Computed values

BaCrS$_2$ (P4/nmm) by r²SCAN => density 4.32 g/cm3, decomposition energy (negative if stable) 14 meV/atom, cohesive energy E$_c$ 4.52 eV atom⁻¹
Mg$_3$O$_4$V (P6$_3$/mmc) by r²SCAN => total magnetic moment per atom 0.00 μ_B/atom
YAu3P2 (Cm) by r2SCAN+rVV10 => E$_f$ -0.58 eV atom⁻¹
CrCuFePtW$_4$ (P-1) by r²SCAN => maximum local magnetic moment 3.21 Bohr magnetons, absolute value of the spin polarization at E$_F$ 10 %, min(E$_{non}$-FM) − E$_{FM}$ -111 meV per magnetic atom
CuAlW2N4 (Pnnm) by HSE06 => theoretical lowest direct bandgap 2.06 eV
epsilon-tantalum mononitride (P-62m) by r²SCAN => elastic shear modulus 199 GPa, elastic modulus (E) 497 GPa; vs observed: Young's modulus = 575.65 GPa (ε, 293 K)
Bi$_2$O$_6$Ru (C2/c) by r²SCAN => theoretical band-gap energy 0.76 eV
FeNb$_2$ (Pmmm) by r²SCAN => total magnetic moment per atom 0.38 μ_B/atom
BiCo$_2$GaO$_5$ (Aem2) by r2SCAN+U+rVV10 => E$_f$ -1.40 eV atom⁻¹
AlGaSc$_2$ (Fm-3m) by r²SCAN => total magnetic moment per atom 0.00 μ_B/atom
ZrV2S5 (P-1) by r2SCAN+rVV10 => density 3.82 g/cm3, decomposition energy (negative if stable) 75 meV/atom, cohesive energy E$_c$ 5.29 eV atom⁻¹, DOS at the Fermi level 0.17 per eV per atom
NiHf2O6 (Pbcn) by r2SCAN+U => density 8.93 g/cm3, decomposition energy (negative if stable) 152 meV/atom
Mn2Fe2Co (R3m) by r²SCAN => bulk modulus B 130 GPa
Ba$_2$Sb$_2$Te$_5$ (P2$_1$2$_1$2$_1$), (013)-oriented surface by r²SCAN => ionization potential 4.26 eV
MgMo2O7 (Pa-3) by r²SCAN => density 3.06 g/cm3, decomposition energy (negative if stable) 18 meV/atom, cohesive energy E$_c$ 5.59 eV atom⁻¹
Hf5NbC6 (C2/m) by isotropic Eliashberg theory in r2SCAN => isotropic Eliashberg T$_c$ (r2SCAN) 0.1 K
Cs$_2$GaH$_4$MnO$_8$ (I-4) by HSE06 => theoretical band-gap energy 2.52 eV
YCoHfN3 (Pmmn) by r²SCAN => maximum local magnetic moment 2.06 Bohr magnetons, magnetization 0.00 T, absolute value of the spin polarization at E$_F$ 0.00 %, min(E$_{non}$-FM) − E$_{FM}$ -55.8 meV per magnetic atom
GeO$_4$Sn$_2$ (Cc) by r2SCAN+rVV10 => V/N 16.3 Å3/atom
FeMg$_2$W (Cmcm) by r²SCAN => maximum local magnetic moment 1.92 Bohr magnetons, magnetization 0.00 T, absolute value of the spin polarization at E$_F$ 0.00 %, min(E$_{non}$-FM) − E$_{FM}$ -36 meV per magnetic atom
AlCr (Pm-3m) by r²SCAN => E$_f$ -0.23 eV atom⁻¹
Ba$_4$Ni$_2$O$_{12}$RuSc (R3m) by r2SCAN+U => E$_f$ -2.35 eV atom⁻¹
orthorhombic dicalcium silicide (Pnma) by diffusion Monte Carlo on cohesion (with LDA's fixed nodes, against r2SCAN) => DMC correction to the cohesive energy -0.25 eV atom⁻¹
Ba$_2$MoO$_6$Tc (Fm-3m), double counting: fixed, bands: r2scan, kelvin: 600 by r2SCAN+DMFT at 600 K with a fixed double counting, paramagnetic => DMFT spectral gap in the paramagnetic state 0.0 eV, maximum persistent local moment μ$_{loc}$ (one Cartesian component, paramagnetic DMFT) 1.18 Bohr magnetons, largest single-axis instantaneous local moment from dynamical mean-field theory 1.98 Bohr magnetons
Au$_4$Hf$_5$In$_3$ (P-43m) by r²SCAN => total magnetic moment per atom 0.08 μ_B/atom
AlBe$_{15}$O$_{28}$Sb$_5$ (R3m) by r²SCAN => density 4.40 g/cm3, decomposition energy (negative if stable) 14 meV/atom, cohesive energy E$_c$ 5.58 eV atom⁻¹
CaP$_2$V$_2$ (I4/mmm) by r²SCAN => theoretical band-gap energy 0.00 eV
Hf3O5(O2) (P21/c) by r2SCAN+rVV10 => density 9.67 g/cm3, decomposition energy (negative if stable) 80 meV/atom, cohesive energy E$_c$ 7.40 eV atom⁻¹
NiSc (Pm-3m), (111)-oriented surface, nonmagnetic calculation by r²SCAN => surface energy γ 1.66 J/m²
Ca$_4$NO$_4$Sc (I4/mmm), (112)-oriented surface by r²SCAN => surface energy γ 0.93 J/m²
Ge$_2$TaV (R3) by r²SCAN => total magnetic moment per atom 0.00 μ_B/atom
orthorhombic antimony(III) oxide (Pccn) by r2SCAN+U+rVV10 => density 5.94 g/cm3; vs observed: density = 5.76 g/cm³ (valentinite)